{"formula": "a free-standing (011) film of 5 cation layers cut from polar orthorhombic (Pmn21) HfO2", "case": "indexed on a 3.4 × 5.1 × 3.8 Å cell, with 1 × (OH⁻ added on the positive face and H⁺ added on the negative face) per 43 Å² cell, faces named by its polarization as cut", "xc": "r2SCAN on r2SCAN+rVV10 geometries", "remark": "not checked against measurements; the film left that phase as it relaxed, and what it became depends on the search; rough, as the bare film leaves this phase", "E(products) − E(reactants) per pair of charges put on the faces when the bare slab takes up H2O [eV]": 0.018}
{"formula": "orthorhombic N2 O1 Si2", "sg": "Cmc21, orthorhombic", "case": "substitutional P impurity at the Si site paired with a substitutional P impurity at the Si site (PSi–PSi), lowest formation energy configuration for each q", "xc": "DFT (r2SCAN)", "remark": "not checked against measurements", "(0/-2) level relative to the valence band maximum [eV]": 4.76, "pressure derivative of the (0/-2) level position above the valence-band maximum [meV/GPa]": 44, "pressure coefficient of E_C − ε(0/-2) [meV/GPa]": 22}
{"formula": "Si0.5Ge0.5(100)-(2×1):H surface (initially one H per dimer atom) with HCl added at a coverage of 4.9 nm⁻²", "case": "recoil ejection of SiHCl2 from the surface, SiHCl2 recoiling as a unit along the outward normal, bound to the surface by 1 Si–Ge bond, its Si initially 2.42 Å below the uppermost atom, 1.22 nm² supercell at 0 K", "xc": "r2SCAN molecular dynamics", "remark": "not checked against measurements; may be off, as the trajectory didn't conserve energy well; the threshold for a recoil of one of its atoms alone could be quite different", "E_th for recoil ejection [eV]": 2.84, "ratio of threshold recoil energy to frozen-atom removal energy": 1.16}
{"formula": "bimolecular gas-phase exchange IrCl3 + SiH2Cl2 → IrHCl2 + SiHCl3", "xc": "transition-state theory with Eckart tunneling on ωB97M-V//ωB97X-D3(BJ)", "remark": "not checked against measurements; overstated, as the saddle lies below the reactants; strong spin-orbit coupling is left out", "log10 of the ratio of reaction rate to collision rate at 100 °C in the high-pressure limit": 0.0, "log10 of the ratio of reaction rate to collision rate at 200 °C in the high-pressure limit": -0.1, "log10 of the ratio of reaction rate to collision rate at 300 °C in the high-pressure limit": -0.7, "log10 of the ratio of reaction rate to collision rate at 400 °C in the high-pressure limit": -1.4}
{"formula": "α-Al2O3", "case": "interstitial Cu atom paired with a substitutional N impurity at the O site (Cu_i–N_O), charge -1, spin 1/2, about C1 symmetry, nucleus: N with 4 Al at 1.86 to 2.01 Å and 1 Cu at 1.93 Å, part of the defect, 3.79 Å from the atom with the most spin", "xc": "hybrid DFT (HSE06)", "remark": "this charge is never the stable one", "¹⁴N Fermi contact hyperfine constant [MHz]": 4.43, "¹⁴N anisotropic hyperfine constant b (A∥ = a + 2b) [MHz]": 0.62, "¹⁴N quadrupole coupling constant e²qQ/h [MHz]": -0.54, "η_Q": 0.86, "net spin within the atom's Voronoi cell [electrons]": 0.007, "atomic s spin population ρ_s (PAW sphere) [electrons]": 0.001}
{"formula": "hexagonal Al1 N1 Ti2", "sg": "P63/mmc, hexagonal", "case": "vacancy-mediated migration of Li, occupying the Al lattice site, associated with a missing Al atom", "xc": "RPBE on r2SCAN geometries", "remark": "not checked against measurements", "E_b(solute–vacancy), with E_b > 0 for attraction [eV]": -0.07}
{"formula": "C", "sg": "Fd-3m", "case": "B on C's site next to O on C's site, charge -2, spin 1/2, about C1 symmetry, nucleus: O with 1 C at 1.34 Å and 1 B at 1.44 Å, part of the defect, 1.99 Å from the atom with the most spin", "xc": "hybrid DFT (HSE06)", "p-projected spin magnetization within the atom's PAW sphere [electrons]": 0.097}
{"formula": "protolysis reaction HfI4(g) + CH3C(O)OH(g) → Hf(CH3C(O)O)I3(g) + HI(g)", "xc": "PW6B95-D3(BJ)//ωB97X-D3(BJ)", "remark": "the same calculation in ωB97M-V missed its lab check on transition metals' reaction enthalpies", "heat of reaction ΔH at 298 K [kJ/mol]": -21.1}
{"formula": "MnP-type RhSi(011) slab in which one Rh atom 0.5 Å below the Si-terminated surface is replaced by H", "case": "b shortest, a intermediate, c longest axis, H at the side of the vacancy, vacancy formation counted", "xc": "rev-vdW-DF2", "remark": "metastable, as the impurity lies lower away from the site", "vertical position of H above the clean surface's outermost atoms [Å]": -0.33, "H displacement from the ideal lattice site [Å]": 1.23, "shortest d(H–Rh) [Å]": 1.69, "shortest d(H–Si) [Å]": 1.85, "Bader charge of the hydrogen atom [e]": -0.26, "largest atomic displacement in the host lattice [Å]": 0.28}
{"formula": "Si(100)-(2×1), with one H on each dimer atom, after adding 5.1 HF per nm²", "case": "one impact of a neutral 25 eV Ar atom, vertical incidence, aimed 0.1 Å from the highest Si, line passing 1.17 Å from an H at z = +1.0 Å and 1.29 Å from an H at z = +0.5 Å (z up from the top), slab 0 K", "xc": "r2SCAN molecular dynamics", "remark": "one trajectory, not a mean", "final KE of the retained atoms (t = 406 fs) [eV]": 7.37, "ΔPE at the last time step (406 fs) [eV]": 10.89, "cumulative energy removed by heat-bath damping at the end of the run (t = 406 fs) [eV]": 6.62}
{"formula": "bulk CdTe (F-43m) in which 6.25% of the tellurium sites are occupied by chlorine (impurity density 9.0×10²⁰ cm⁻³)", "case": "periodically arranged neutral impurities, cell dimensions from r2SCAN+rVV10 for the undoped crystal, no spin-orbit interaction", "xc": "HSE06 on r2SCAN geometries", "remark": "this method missed its lab check", "theoretical energy gap change of the dopant-free host with an equal number of excess electrons in a homogeneous neutralizing background [eV]": -0.076}
{"formula": "additional Ni atom in BPSG containing three B and two P atoms for every 14 Si atoms", "case": "charge q = +2, E_F − E_VBM = E_g/2, mean of the per-cell minimum-energy sites", "xc": "PBEsol on r2SCAN geometries", "remark": "not checked against measurements; the glass is a bond-switching model", "E_sol (ref. bulk Ni) [eV]": 4.26, "solution energy relative to an isolated Ni atom [eV]": -1.20}
{"formula": "reactant complex of the gas-phase oxidative addition Ir(MeCp) + HBr → IrH(MeCp)Br", "case": "triplet multiplicity", "xc": "r2SCAN-D4//ωB97X-D3(BJ)", "remark": "not checked against measurements; strong spin-orbit coupling is left out", "enthalpy minus the summed enthalpies of the isolated reactants, all at 298 K [kJ/mol]": -98.2}
{"formula": "β-Si3N4(0001) with 6.0 F and 6.0 NH per nm²", "case": "recoil ejection of SiF from the surface, kick along the outward normal to the group SiF as a whole, which has 3 Si-N bonds to the surface and whose Si lies 1.28 Å below the highest atom, 1.50 nm² cell at 0 K, one trajectory after a recoil of 21.86 eV, the departing fragment being the kicked atoms with any ligands that hung on them, less any that have broken away", "xc": "r2SCAN molecular dynamics", "rise of the departing fragment at 5.73 fs [Å]": 0.53, "rise of the departing fragment at 11.63 fs [Å]": 1.03, "rise of the departing fragment at 19.05 fs [Å]": 1.56, "rise of the departing fragment at 27.44 fs [Å]": 2.05, "rise of the departing fragment at 37.19 fs [Å]": 2.51, "rise of the departing fragment at 52.19 fs [Å]": 3.04}
{"formula": "2×1-reconstructed clean Si(001)", "case": "reaction Al (adatom) + Si (top layer) → Al (top layer) + Si (adatom) (an adatom's exchange into the top layer), slab model with a 2.36 nm² lateral cell", "xc": "rev-vdW-DF2//r2SCAN+rVV10", "remark": "not checked against measurements; its electronic state is in doubt", "energy of reaction [eV]": 0.58}
{"formula": "silylated SiO2 (α-cristobalite, (101) face) with 2.4 –OSi(CH₃)₃ and 2.4 residual OH per nm²", "case": "C atom (in C4H8O; bonded to 2 H and 2 C; one of 2 alike) of reacted butanal (turned into C5H11O (with CH3 from the slab, on Si)), adsorbed at a surface density of 0.61 × 10¹⁴ per cm²", "xc": "r2SCAN ΔSCF on r2SCAN+rVV10 geometries", "remark": "not checked against measurements; one of several forms of this termination; other products may be lower", "core-level C 1s binding-energy shift (relative to C bonded to 2 H and 2 C in gaseous butanal, a mean over 2 such atoms) [eV]": -1.34, "initial-state part of the C 1s shift (relative to C bonded to 2 H and 2 C in gaseous butanal, a mean over 2 such atoms) [eV]": -0.64, "final-state (screening) part of the C 1s shift (relative to C bonded to 2 H and 2 C in gaseous butanal, a mean over 2 such atoms) [eV]": -0.70}